Simulation summary

| compound | symmetry | system | functional | remark | result |
|---|---|---|---|---|---|
| chalcopyrite AgGaTe$_{2}$ | - | Be-for-Ga substitution, 1 in every 8 substituted | GGA-PBEsol | - | substitution energy 0.49 eV |
| Y-Sc-Al compound YScAl$_{2}$ | P4/mmm, no. 123 | - | MN15-L | - | density of states within about 0.4 eV of the Fermi energy 0.371 states/eV per atom |
| YAuIn | P31m | neutral Y-on-In antisite, 27-atom cell | HSE | - | density of states within about 0.4 eV of the Fermi energy 0.348 states/eV per atom |
| lead tin selenide (PbSn$_{3}$Se$_{4}$) | Cmmm, no. 65 | - | GGA-PBEsol | - | V/N 26.8 Å^3/atom |
| Fe-Ni compound FeNi$_{5}$ | Pmmm, no. 47 | - | EAM (force field) | without LO-TO splitting | highest optical phonon frequency at Γ 411 cm-1 |
| Rb3K3Pd3SiC5 | P31m | close pair | mBEEF | doubtful: it includes the strain energy of another functional's geometry | energy change ΔE on forming the pair from isolated defects -0.745 eV |
| K$_{5}$H$_{3}$F$_{2}$ | C2/m, no. 12 | (010) surface plane, slab thickness = 7.7 Å | r²SCAN | - | slab thickness d between the centres of the outermost atoms 5.873 Å; minimum distance between any two atoms 2.546 Å |
| yttrium lutetium oxide (YLuO$_{3}$) | R$\bar{3}$, no. 148 | (0001) surface plane, slab thickness = 19.8 Å | HSE | - | calculated min. direct gap 3.566 eV |
| yttrium indium selenide (Y$_{8}$InSe$_{4}$) | I4/m, no. 87 | (101) surface plane, slab thickness = 7.5 Å | GGA-PBEsol | - | E$_{surf}$ 1.08 J/m^2 |
| Ta-Ru-Co compound Ta$_{2}$RuCo$_{5}$ | Cmmm, no. 65 | - | N12 | - | V/N 12.1 Å^3/atom |
| CaCu2GaGe | Imm2 | - | MACE-MPA-0 (machine-learned potential) | - | VRH shear modulus G 29.22 GPa; Young's modulus (Voigt–Reuss–Hill average) 76.78 GPa; polycrystalline Poisson's ratio ν (Hill average) 0.314; aggregate compressional wave velocity V$_{P}$ 4.332 km/s; shear sound speed (polycrystalline) 2.256 km/s; Debye characteristic temperature from elastic data 287.3 K |
| W2IrRh | I4/mmm | (100) surface, 7.7 Å film | HSE | - | density of states within about 0.2 eV of the Fermi energy 0.716 states/eV per atom |
| Al$_{4}$NAs$_{3}$ | C2, no. 5 | neutral vacant Al site (next to 4 As), 48-atom cell, μ$_{i}$ = μ$_{i}$(pure element) | HSE | doubtful: it includes the strain energy of another functional's geometry | E$_{f}$ 2.98 eV |
| gold thallium antimonide (AuTlSb) | Pna2$_{1}$, no. 33 | Ag-for-Tl substitution (site 2 of 2), 1 in every 8 substituted | HSE | - | density of states within about 0.4 eV of the Fermi energy 0.262 states/eV per atom |
| hafnium titanium vanadium nitride (Hf$_{2}$TiVN$_{4}$) | R$\bar{3}$m, no. 166 | (11$\bar{2}$0) surface plane, slab thickness = 4.6 Å | GGA-PBEsol | - | E$_{surf}$ 2.91 J/m^2 |
| Mo-Mn-Fe-Ga compound MoMnFeGa | F$\bar{4}$3m, no. 216 | Sn-for-Ga substitution, 1 in every 8 substituted | MACE-MPA-0 (machine-learned potential) | - | substitution energy 1.00 eV |
| potassium rhodium selenide (KRhSe$_{2}$) | R3m, no. 160 | (11$\bar{2}$0) surface plane, slab thickness = 3.8 Å | GGA-PBEsol | - | workfunction 3.69 eV |
| Sc6GeAs2Te3 | P-1 | neutral Ge-on-Sc antisite (next to 3 As and 3 Te), 36-atom cell, from the pure elements | GGA-PBEsol | - | E$_{f}$ 2.85 eV |
| titanium aluminum oxide (Ti$_{6}$Al$_{2}$O) | Fm$\bar{3}$m, no. 225 | Mo-for-Ti substitution, 1 in every 24 substituted | r²SCAN | - | calculated HOMO-LUMO gap 0.000 eV |
| Pd-Ag-Au compound Pd$_{20}$AgAu$_{3}$ | I4/mmm, no. 139 | - | EAM (force field) | - | V/N 15.1 Å^3/atom |
| K-Ba-Bi compound KBaBi | - | (11$\bar{2}$0) thin film, thickness ≈ 12 Å | HSE | - | calculated band-gap energy 0.23 eV |
| YbNi2Si2 | I4/mmm | (100) surface, 5.8 Å film | r2SCAN+SOC | doubtful: it includes the strain energy of another functional's geometry | E$_{surf}$ 1.80 J/m^2 |
| corundum-type Ti$_{2}$O$_{3}$ | - | Ir-for-Ti substitution, 1 in every 16 substituted | r2SCAN+D3(BJ)-ATM | - | density of states within about 0.4 eV of the Fermi energy 0.536 states/eV per atom |
| Cd4Hg4S5Te3 | Pm | neutral S vacancy (site 4 of 5), 32-atom cell | HSE | - | calculated max. energy gap near E$_{F}$ 0.689 eV; calculated HOMO-LUMO gap 0.689 eV |
| indium tin iodide (InSnI$_{3}$) | R$\bar{3}$, no. 148 | (11$\bar{2}$0) surface plane, slab thickness = 8.0 Å | r²SCAN | - | E$_{vac}$ − E$_{CBM}$ 3.43 eV |
| beryllium hydride (BeH$_{2}$) | I$\bar{4}$2d, no. 122 | (110) surface plane, slab thickness = 13.9 Å | PBEsol+D3 | - | calculated min. direct gap 3.531 eV |
| nickel aluminum phosphide (NiAlP) | F$\bar{4}$3m, no. 216 | - | GGA-PBEsol | - | elastic constant C$_{44}$ 73.53 GPa; polycrystalline Poisson's ratio ν (Hill average) 0.352; aggregate compressional wave velocity V$_{P}$ 6.612 km/s; shear sound speed (polycrystalline) 3.158 km/s; Debye characteristic temperature from elastic data 445.9 K |
| SbSeCl | R$\bar{3}$m, no. 166 | two-dimensional crystal, thickness of 2 layers | TASK | - | directionally averaged hole effective mass (harmonic mean) 1.120 m_e |
| Ni5AgIn9 | P31m | neutral In-on-Ni antisite (next to 8 In and 3 Ni), 30-atom cell | GGA-PBEsol | - | density of states within about 0.4 eV of the Fermi energy 0.280 states/eV per atom |
| tin germanide (Sn$_{2}$Ge$_{5}$) | P$\bar{1}$, no. 2 | neutral vacant Sn site (next to 2 Ge and 2 Sn), cell size N$_{atoms}$ = 28 | r²SCAN | - | density of states within about 0.4 eV of the Fermi energy 0.231 states/eV per atom |
| In$_{4}$Ga$_{2}$P$_{3}$As$_{3}$ | Pm, no. 6 | neutral In on the Ga site (next to 1 As and 3 P), cell size N$_{atoms}$ = 24 | HSE | - | calculated max. energy gap near E$_{F}$ 0.988 eV; calculated HOMO-LUMO gap 0.988 eV |
| Sb$_{2}$SeTe$_{2}$ | Pnma, no. 62 | neutral Sb on the Se site, cell size N$_{atoms}$ = 40 | r²SCAN | doubtful | total spin moment m$_{s}$ of the cell 1 Bohr magnetons |